At the r2SCAN level, As on N's site next to P on N's site in wurtzite GaN [P63mc] (charge +2, atom: As with 4 Ga at 2.31 to 2.52 Å and 1 P at 2.46 Å, part of the defect) shows an As Bader charge q (ground state) of -0.63 e.
According to r2SCAN+rVV10, polar orthorhombic HfO2 (space group Pca2_1) with 6.25% of the cations replaced by Y and 6.25% by Nb ((001) layer biaxially strained by 0%, one Hf28Y2Nb2O64 quasirandom cell, no configurational averaging) has an average effective coordination number of Y of 6.8, a d_mean(Y), bond length of 2.257 Å, an average effective coordination number of Hf of 6.7, a d_mean(Hf), bond length of 2.131 Å, an average effective coordination number of Nb of 6.5 and a d_mean(Nb), bond length of 2.045 Å.
At the r2SCAN+rVV10 level, the reaction H* → H(g) (desorption of a radical) at a surface Ga atom at the trench's edge on otherwise clean GaAs(001)-β2(2×4) (a neighbouring As bears nothing, 2.55 nm² cell) (remark: not checked against measurements) shows a desorption energy (E_des) of 1.84 eV.
According to r2SCAN ΔSCF on HSE06 geometries, a Si atom (bonded to 3 N at 1.79 to 2.07 Å; 3.5 Å from the defect's centre; 6.2 Å into the amorphous Si3N4 from the interface) at an N vacancy (charge -3; 4.6 Å into the amorphous Si3N4 from the interface) in a stack of layer of SiO2 on top of Si3N4 (remark: atoms' shifts narrowly missed their lab check; one small model of the interface; atoms move off their sites; the frozen core made Si's shifts 12% too large in test molecules; not converged with the cell's size) has a core-level shift (CLS) of Si 2p from its mean binding energy inside the pristine (defect-free) amorphous Si3N4 of -3.24 eV.
At the HSE06 on r2SCAN geometries level, an In atom (with a share of the trapped electrons; neighbours O at 2.21, 2.24, 2.27, 2.37, 2.39 and 2.41 Å; nearest metal In at 2.86 Å; 3.55 Å from the defect) at an O vacancy holding one H (charge -1; as H on metal; the missing O was bonded to 2 In and 1 Zn; nearest metals In at 2.0 Å, Zn at 2.3 Å, In at 2.5 Å, Ga at 2.8 Å and Ga at 3.4 Å) in amorphous oxide with a metal composition of In:Ga:Zn = 3:2:1 (remark: such values missed their lab check, which had only other elements; a learned potential made the glass; it may ionize in a larger cell; metals trap two of the electrons, and in HSE06 such forms are almost never as stable as charge +1; the sign means little, as η is near 1) shows a C_Q(¹¹⁵In) of 155 MHz and an electric-field-gradient (EFG) asymmetry η of 0.93.
At the r2SCAN+rVV10 level, the etch step (*O)3Si(OH) + HF(g) + H2O(g) → (*O)3SiF + H2O(g) + H2O(g) (HF replacing OH, with H2O as the proton's relay) on a-SiO2, surface OH number density = 4.1 per nm² (1.45 nm² cell, Si site starting with 1.59, 1.61, 1.64 and 1.65 Å bonds to O) (remark: one patch of a glass that a learned potential made; one site of one small amorphous model; the surface is metastable, as it has a lower form) shows a zero-point correction to the activation barrier from the adsorbed state of -0.03 eV, a zero-point vibrational energy correction to the TS energy, with separated reactants as the zero of energy of 0.15 eV, a ΔZPE of co-adsorption of both reactants, pre-reaction of 0.18 eV and a zero-point contribution to the reaction energy with reactants and products both at infinite separation of 0.00 eV.
At the LDA level, wurtzite AlN with Ti on 2.08% of the cation sites and C on 2.08% of the anion sites (stress-free, one quasi-random Al47TiCN47 cell) (remark: not checked against measurements) shows a lattice parameter a of 3.097 Å and a c lattice parameter of 4.943 Å.
At the r2SCAN+rVV10 level, an unsupported (11-20) nanosheet of 10 cation layers taken from the wurtzite polymorph of ZnO (P6_3mc) (1 O replaced by 2 F apiece on each surface per 29 Å² cell) (remark: not checked against measurements; the k-mesh can miss a band edge) shows an electron affinity measured from the bulk E_C to the mean of the two surface vacuum levels of 5.37 eV.
According to PBEsol ΔSCF on r2SCAN+rVV10 geometries, a Hf atom (in C6H23HfN6Ti; bonded to 3 N, and to 4 N of the surface) of the adsorbed product of the step Hf-N-H* + Ti(NMe2)4 → Hf-N-Ti(NMe2)3* + HNMe2 (earlier: HfCl4 binds at N-H and loses Cl as HCl, then NH3 replaces the grafted group's Cl with NH2, releasing HCl (three times)) on NH2/NH-terminated β-Si3N4(0001) with 6.0 NH2 nm⁻² and 6.0 NH nm⁻² (surface coverage 0.67 nm⁻²) (remark: not checked against measurements; the product may have lower forms; less sure for a transition metal in a compound) has a Hf 4f7/2 CLS relative to Hf coordinated to 4 Cl in an isolated HfCl4 molecule of -5.15 eV.
At the r2SCAN+rVV10 level, the reaction Si-O + H2O → Si-OH + H-O of one molecule with one Si-O bond in organosilicate glass (SiCOH) with CH3/Si = 1/3 (Si30C10O55H30 model) (one 1.62 Å bond screened for a low transition-state energy, first shell of attacked Si: 4 O, of leaving O: 2 Si at 122° from the bond, before the molecule is introduced) (remark: the glass is a bond-switching model) shows a QTAIM charge of the attacked Si center of 3.26 e and a leaving O Bader charge of -1.63 e.
According to r2SCAN-D4//PBE0-D3(BJ), the gas-phase reaction GaMe2(NEt2) → GaHMe2 + EtN=CHMe (remark: not checked against measurements) has a ΔH‡ (298 K), one step of 129.9 kJ mol⁻¹.
According to r2SCAN, a dangling bond on a Ga atom back-bonded to two As and one O, near the interface between Al2O3 and GaAs(001) terminated by Ga (0.5 Å into the GaAs from interface 2, the lower cation-terminated (001) face of GaAs against Al2O3, total charge +1, reaction: Ga-H + H in a bond of the channel → bare Ga + H2) (remark: one path at one site in one model; the bonds that change differ from those named; the reactants have a lower arrangement; only H's modes are counted; not checked against measurements) has a ZPE(TS) − ZPE(initial state), H isotope of -0.071 eV, a zero-point energy contribution to the forward reaction barrier for deuterium of -0.050 eV, a zero-point vibrational energy correction to the reverse activation barrier, ordinary hydrogen (¹H) of -0.065 eV, a change in reverse barrier height due to zero-point energy, D case of -0.046 eV, a ΔZPE of reaction for H of -0.006 eV and a ZPE(final state) − ZPE(initial state), D isotope of -0.004 eV.
At the LAK on r2SCAN geometries level, an In atom (bonded to 6 O; 2.70 Å from the defect) at interstitial H (charge +1; as a hydroxyl; nearest metals Zn at 2.3 Å, In at 2.6 Å, In at 2.7 Å, In at 2.7 Å and Zn at 3.0 Å) in amorphous oxide with a metal composition of In:Ga:Zn = 5:1:3 (remark: such values missed their lab check, which had only other elements; a learned potential made the glass) shows a C_Q(¹¹⁵In) of -108 MHz.
According to rev-vdW-DF2, the band of the bend of CH bonded to two C and Ru (mixed with the C-C stretch of CH bonded to two C and Ru; skeletal bend at CH bonded to two C and Ru; the highest in wavenumber of 6 such; 2 modes per cell) at the reacting site after the step Si-H* + RuCp2 → Si-Ru(C5H5)* + CpH on Si(100)-(2×1), with one H on each dimer atom (1.2 nm² cell) (remark: not checked against measurements; the product may have lower forms) has a per-cell infrared absorption intensity for light polarized normal to the surface of 0.2 km/mol.
At the r2SCAN+rVV10 level, one Sn atom on free-standing monolayer h-BN with a single N vacancy (where it lands from above) (remark: this method missed its lab check) shows an out-of-plane position relative to the sheet center plane of 2.01 Å.
At the r2SCAN+rVV10 level, polar orthorhombic ZrO2 (space group 29) with cation-site Y at 18.8% and compensating O vacancies on 4.69% of the O sublattice (unstressed, disorder represented by a single Zr26Y6O61 quasirandom cell) (remark: not checked against measurements; the polar phase is strongly distorted; a more distorted form of the stress-free polar phase is lower) shows a bulk modulus (Voigt–Reuss–Hill average) of 195 GPa and a G_VRH of 81 GPa.
At the HISS level, a Si dangling bond back-bonded to three O atoms near the interface of SiO2 on the polar (0001) and (000-1) faces of 4H-SiC (4.6 Å into the amorphous SiO2 from interface 1, the Si face, (0001), of 4H-SiC against SiO2, total charge 0, reaction: Si-H + H2O → Si-OH + H2) (remark: one path at one site in one model; not checked against measurements) shows an E_IS − [E(neutral passivated site) + E(H2O, gas)] of -0.14 eV, an energy of the transition state with respect to a lone neutral passivated site and a free H2O molecule of 1.89 eV and a final-state energy E_FS measured from the neutral passivated site and gas-phase H2O at infinite separation of -0.87 eV.
According to rev-vdW-DF2, ScCp2 adsorbed on Al/Sc-terminated Al3Sc(111) has a d_min(Sc–Al), adsorbate Sc to surface Al of 2.75 Å, a shortest bond from adsorbate Sc to surface Sc of 3.62 Å, a d_min(C–Sc), adsorbate C to surface Sc of 2.52 Å, a longest scandium-carbon bond length in the adsorbate of 2.72 Å and a longest intra-adsorbate C-C bond length of 1.43 Å.
According to PBE0-D3(BJ)//ωB97X-D3(BJ), the gas-phase dissociative ionization e⁻ + RhO(OH)2 → Rh(OH)2 + O⁺ + 2 e⁻ (remark: not checked against measurements) has a 0 K thermochemical threshold energy of 17.60 eV.
At the PBE0-D3(BJ)//ωB97X-D3(BJ) level, the gas-phase dissociation SO(OH) → S(OH) + O (remark: not checked against measurements) shows a BDE(0 K) of 4.96 eV.
At the transition-state theory with Eckart tunneling on ωB97M-V//ωB97X-D3(BJ) level, the gas-phase oxidative addition PtCl2(CO) + SiH4 → PtH(SiH3)Cl2(CO) (remark: this method missed its lab check on rates; in ωB97M-V at 300 °C it's limited by collisions, so only an upper bound; part of the path wasn't followed, so the barrier may be higher; overstated, as the saddle lies below the reactants; may be far slower at low pressure) shows a log10 of the per-collision reaction probability at 100 °C in the high-pressure limit of 0.0, a log10 of the per-collision reaction probability at 200 °C in the high-pressure limit of 0.0, a log10 of the per-collision reaction probability at 300 °C in the high-pressure limit of 0.0 and a log10 of the per-collision reaction probability at 400 °C in the high-pressure limit of 0.0.
According to HSE06, wurtzite AlN doped with 33.3% Er on the cation sites (σ = 0, monodomain, single SQS configuration, Al32Er16N48) (remark: not checked against measurements) has a piezoelectric stress coefficient e33 of 2.08 C/m2, a piezoelectric stress coefficient e31 of -0.76 C/m2, a piezoelectric stress coefficient e15 of -0.36 C/m2 and an e31,f of -1.88 C/m2.
According to LAK + defect scattering theory, the point defect Ni_Al in Ni2Al3 [No. 164] (Al 1a site) (remark: not checked against measurements) has an isotropic average of the dilute-limit defect resistivity per at.% of 22.2 μΩ cm per at.%.
According to scalar-relativistic r2SCAN, the isolated neutral F–Ti diatomic system (lowest state found, a positive value means Ti is the positive end of the dipole) has a dipole at 0.9 Å internuclear separation of -2.76 D, a dipole at 1 Å internuclear separation of -2.41 D, a dipole at 1.1 Å internuclear separation of -2.64 D, a dipole at 1.2 Å internuclear separation of -1.96 D, a dipole at 1.3 Å internuclear separation of -1.24 D and a dipole at 1.4 Å internuclear separation of 0.69 D.